Simulation summary

| compound | symmetry | theory | remark | volume [Å³/atom] |
|---|---|---|---|---|
| In4Ni3Co | Im-3m, no. 229 | LDA | doubtful | 14 |